First-principles data

* (100)-oriented cristobalite-type AlPO4 surface (I-4), 7.6 Å film: PBE0@PBE calculated direct gap E_g,dir 6.253 eV
* (11-20)-oriented rhombohedral ZnSiN2 surface (R3m), 4.6 Å film: HSE06@PBE calculated direct gap E_g,dir 2.698 eV